FeB-type ZrGe(110) slab, 6.8 Å thin film
functional: PBEsol
DOS near EF (about ±0.2 eV): 0.675 states/eV per atom

Al2Te5 (space group I4/m, no. 87)
functional: mTASK
me*: 0.44 m0

Al2CdTe4 (space group P-42m, no. 111), Mg_Al, 1 of 8 replaced
functional: r²SCAN
energy of substitution: 0.03 eV

Ni3Mg (space group P-4m2, no. 115)
functional: r²SCAN
formation enthalpy: -0.06 eV per atom

Al4GaN5 (space group Cm, no. 8), neutral V_N (site 2 of 5), 50 atoms per supercell
functional: r2SCAN+D3(BJ)
net spin magnetisation per cell: 1 μ_B
maximum site-projected spin moment: 0.073 μ_B

La2Pd4P3 (space group C2), neutral P vacancy (6-fold site), 36-atom cell
functional: HSE06
DOS near EF (about ±0.4 eV): 0.240 states/eV per atom

L12 AgPt3(311) slab, 5.9 Å thin film
functional: SOGGA
remark: doubtful: it includes the strain energy of another functional's geometry
surface energy γ: 2.15 J/m^2

trirutile Ta2ZnO6(001) slab, 18.3 Å thin film
functional: HSE06
calculated direct band gap: 4.054 eV
measured: bulk Ta2ZnO6 (Pbcn): band gap 4.36 eV

ZnPt5Sc2(100) slab (space group Pbam, no. 55), 8.3 Å thin film
functional: r2SCAN+SOC
DOS near EF (about ±0.2 eV): 0.364 states/eV per atom

Co3Ti2Ge(10-10) slab (space group P63/mmc, no. 194), 4.2 Å thin film
functional: r²SCAN
mean nearest-neighbour distance: 2.370 Å
film thickness measured between the outermost atomic centers: 3.085 Å
closest atom–atom distance: 2.237 Å

Cd4SSe3(010) slab (space group C2/m, no. 12), 9.8 Å thin film
functional: HSE06
DOS near EF (about ±0.2 eV): 0.068 states/eV per atom

V5Mo3 (space group P4/mmm)
functional: MACE-MPA-0 (machine-learned potential)
elastic stiffness c44: 29.68 GPa
Hill-averaged Poisson ratio: 0.398
vL (polycrystal): 6.253 km s⁻¹
aggregate shear-wave velocity VS: 2.579 km s⁻¹
Debye temperature ΘD from the average sound velocity: 357.8 K

TiPtAuCu (space group I-4m2), (100) surface, 5.8 Å film
functional: r²SCAN
mean nearest-neighbour distance: 2.647 Å
film thickness measured between the outermost atomic centers: 4.145 Å
closest atom–atom distance: 2.555 Å

Ag2Ba8AsP (space group C2/m, no. 12)
functional: AM05
DOS near EF (about ±0.4 eV): 1.098 states/eV per atom

Ni2Pt3Co(010) slab (space group Cmmm, no. 65), 5.7 Å thin film
functional: r²SCAN
magnetic moment per atom: 0.90 μ_B/atom

Ti3NbHfC5 (space group I4mm, no. 107)
functional: r²SCAN
DOS near EF (about ±0.2 eV): 0.210 states/eV per atom

HfGeO4(100) slab (space group P-421m, no. 113), 6.9 Å thin film
functional: HSE06
surface energy γ: 1.06 J/m^2

B20 AlPt, Ir_Pt, 1 of 16 replaced
functional: SevenNet-0 (machine-learned potential)
energy of substitution: 0.09 eV

HfPd4Al3 (space group R-3m), (11-20) surface, 8.8 Å film
functional: HSE06
remark: doubtful
DOS near EF (about ±0.2 eV): 0.384 states/eV per atom

Ni3Pt3Co(010) slab (space group Imm2, no. 44), 9.0 Å thin film
functional: PBEsol
calculated E_gap: 0.00 eV

SnPbTe2(11-20) slab (space group R-3m, no. 166), 11.2 Å thin film
functional: r²SCAN
mean nearest-neighbour distance: 3.094 Å
film thickness measured between the outermost atomic centers: 9.169 Å
closest atom–atom distance: 3.016 Å

AlCo2Si2 (space group P-3m1, no. 164), In_Si, 1 of 18 replaced
functional: PET-MAD-S 1.6 (machine-learned potential)
energy of substitution: 1.75 eV

MgZnSnO4 (space group Imma), neutral Mg-on-Sn antisite, 28-atom cell
functional: r²SCAN
calculated widest band gap in the vicinity of the Fermi level: 2.279 eV
calculated energy gap between occupied and unoccupied states: 0.000 eV

CuZr4Sc(110) slab (space group P4/mmm, no. 123), 6.7 Å thin film
functional: r2SCAN+SOC
electron work function: 3.52 eV

Ni2PdCo(100) slab (space group I-4m2, no. 119), 8.9 Å thin film
functional: PBEsol
magnetic moment per atom: 0.91 μ_B/atom

AlCu2Ti (space group P2/m, no. 10), neutral V_Ti, 36-atom supercell, referenced to the pure elements
functional: PBEsol
E_form: 1.06 eV

CaCO3-IIIb, neutral V_Ca (8-fold site), 40 atoms per supercell
functional: r2SCAN+D3(BJ)-ATM
net spin magnetisation per cell: 2 μ_B
maximum site-projected spin moment: 0.198 μ_B

RhTeBr (space group P21/m), sheet, 4 layers
functional: r2SCAN+D3(BJ)
ionization potential (IP): 6.05 eV

Al5NiCo2Ru2(11-20) slab (space group R-3m, no. 166), 4.1 Å thin film
functional: r²SCAN
remark: doubtful
electron work function: 4.69 eV

CuY2Mg3 (space group P63/mmc, no. 194)
functional: r²SCAN
formation enthalpy: -0.08 eV per atom

AgNiCa2C (space group P4/mmm, no. 123)
functional: HSE06
elastic stiffness c33: 269.4 GPa
elastic stiffness c44: 21.79 GPa
Hill-averaged Poisson ratio: 0.263

AuLaSrGe(110) slab (space group F-43m, no. 216), 7.9 Å thin film
functional: BEEF-vdW
DOS near EF (about ±0.2 eV): 0.258 states/eV per atom